{"formula": "Cs2SrMg2S4", "sg": "#12", "case": "under biaxial strain of +0.8% in the (001) plane", "xc": "GGA-PBEsol", "total energy per atom referenced to zero strain [meV/atom]": 0.713, "direction-averaged in-plane stress σip (positive for tension) [GPa]": 0.491}
{"formula": "BaAl2Se2Te2", "sg": "Cccm", "case": "-1% uniaxial strain along [100]", "xc": "PET-OMAD-S (machine-learned potential)", "total energy per atom referenced to zero strain [meV/atom]": 0.563, "uniaxial stress (tension positive) [GPa]": -0.571}
{"formula": "Ti3Ir2NiAl3", "sg": "#189", "case": "+4.5% biaxial strain in (0001), no Poisson relaxation", "xc": "MACE-MPA-0 (machine-learned potential)", "total energy per atom referenced to zero strain [meV/atom]": 56.46, "direction-averaged in-plane stress σip (positive for tension) [GPa]": 12.29}
{"formula": "ordered Sn0.5Si0.125Ge0.375", "sg": "#8", "case": "uniaxially strained by -0.5% along [001]", "xc": "r2SCAN+rVV10", "total energy per atom referenced to zero strain [meV/atom]": 0.202, "uniaxial stress (tension positive) [GPa]": -0.448}
{"formula": "orthorhombic SiS2", "case": "uniaxially strained by -0.5% along [100]", "xc": "rev-vdW-DF2", "total energy per atom referenced to zero strain [meV/atom]": 0.023, "uniaxial stress (tension positive) [GPa]": -0.025}
{"formula": "ordered HgSe0.4Te0.6", "sg": "#160", "case": "uniaxially strained by -0.75% along [1-100]", "xc": "SevenNet-l3i5 (machine-learned potential)", "total energy per atom referenced to zero strain [meV/atom]": 0.209, "uniaxial stress (tension positive) [GPa]": -0.259}
{"formula": "B2NP", "sg": "R3m", "case": "+1.5% biaxial strain in the (10-10) plane", "xc": "GFN1-xTB (tight binding)", "total energy per atom referenced to zero strain [meV/atom]": 6.661, "direction-averaged in-plane stress σip (positive for tension) [GPa]": 7.742}
{"formula": "rocksalt PbS", "case": "under biaxial strain of -1% in the (111) plane", "xc": "PET-OMAD-S (machine-learned potential)", "total energy per atom referenced to zero strain [meV/atom]": 0.885, "direction-averaged in-plane stress σip (positive for tension) [GPa]": -0.562}
{"formula": "RbTaF6", "sg": "#225", "case": "uniaxial [111] strain of +3%, laterally clamped", "xc": "vdW-DF-C09", "total energy per atom referenced to zero strain [meV/atom]": 1.327, "uniaxial stress (tension positive) [GPa]": 0.589}
{"formula": "La2Zn2PSbO2", "sg": "#99", "case": "uniaxial [100] strain of +3%, laterally clamped", "xc": "r2SCAN+SOC", "total energy per atom referenced to zero strain [meV/atom]": 8.524, "uniaxial stress (tension positive) [GPa]": 4.435}
{"formula": "SrMgZn2Ge2", "sg": "P-3m1", "case": "-1.6% biaxial strain in the (0001) plane", "xc": "PET-MAD-S 1.6 (machine-learned potential)", "total energy per atom referenced to zero strain [meV/atom]": 4.766, "direction-averaged in-plane stress σip (positive for tension) [GPa]": -2.420}
{"formula": "CaAl2S4", "sg": "#166", "case": "+4.5% shear deformation between [1-100] and [0001]", "xc": "PET-OMAD-S+D3(BJ) (machine-learned potential)", "total energy per atom referenced to zero strain [meV/atom]": 1.953, "shearing stress (τ) [GPa]": 0.673}
{"formula": "half-Heusler ZrRhSb", "case": "+1.5% biaxial strain in (110), no Poisson relaxation", "xc": "r²SCAN", "total energy per atom referenced to zero strain [meV/atom]": 9.362, "direction-averaged in-plane stress σip (positive for tension) [GPa]": 4.760}
{"formula": "Rb3NaAuICl2", "sg": "#6", "case": "+0.75% shear deformation between [100] and [010]", "xc": "PBEsol+D3", "total energy per atom referenced to zero strain [meV/atom]": 0.048, "shearing stress (τ) [GPa]": 0.058}
{"formula": "chalcopyrite CuInSe2", "sg": "#122", "case": "uniaxially strained by +0.8% along [110]", "xc": "PET-MAD-S 1.6 (machine-learned potential)", "total energy per atom referenced to zero strain [meV/atom]": 0.255, "uniaxial stress (tension positive) [GPa]": 0.431}
{"formula": "ZrAl2", "sg": "#191", "case": "uniaxially strained by -4.5% along [1-100]", "xc": "HSE", "remark": "doubtful", "total energy per atom referenced to zero strain [meV/atom]": 17.89}
{"formula": "ordered CdSe0.6Te0.4", "sg": "#44", "case": "+1.6% biaxial strain in (010), no Poisson relaxation", "xc": "bond-order (force field)", "total energy per atom referenced to zero strain [meV/atom]": 4.864, "direction-averaged in-plane stress σip (positive for tension) [GPa]": 1.567}
{"formula": "NaGeO6I", "sg": "#149", "case": "under biaxial strain of -2% in the (0001) plane", "xc": "PET-OMat-S (machine-learned potential)", "total energy per atom referenced to zero strain [meV/atom]": 10.00, "direction-averaged in-plane stress σip (positive for tension) [GPa]": -6.212}
{"formula": "Cu2CdSiS2Te2", "sg": "#5", "case": "uniaxially strained by -2% along [001]", "xc": "PET-OMat-S (machine-learned potential)", "total energy per atom referenced to zero strain [meV/atom]": 1.307, "uniaxial stress (tension positive) [GPa]": -0.858}
{"formula": "InGa2BP4", "sg": "#160", "case": "under biaxial strain of +1% in the (0001) plane", "xc": "r²SCAN", "total energy per atom referenced to zero strain [meV/atom]": 2.207, "direction-averaged in-plane stress σip (positive for tension) [GPa]": 1.793}
{"formula": "SrBi2O4", "sg": "R-3m", "case": "+4.5% uniaxial strain along [11-20], other dimensions held", "xc": "PBEsol+D3(BJ)", "total energy per atom referenced to zero strain [meV/atom]": 14.86, "uniaxial stress (tension positive) [GPa]": 5.426}
{"formula": "ordered Cd0.2Zn0.8Se", "sg": "#160", "case": "-2.25% biaxial strain in (0001), no Poisson relaxation", "xc": "PET-MAD-S 1.6 (machine-learned potential)", "total energy per atom referenced to zero strain [meV/atom]": 10.44, "direction-averaged in-plane stress σip (positive for tension) [GPa]": -3.292}
{"formula": "ordered Ba0.5Ca0.5AgAs", "sg": "#164", "case": "under biaxial strain of +1% in the (11-20) plane", "xc": "r2SCAN+SOC", "total energy per atom referenced to zero strain [meV/atom]": 1.588, "direction-averaged in-plane stress σip (positive for tension) [GPa]": 1.005}
{"formula": "GaN", "case": "+4.5% shear deformation between [1-100] and [11-20]", "xc": "GFN1-xTB (tight binding)", "total energy per atom referenced to zero strain [meV/atom]": 4.530, "shearing stress (τ) [GPa]": 2.483}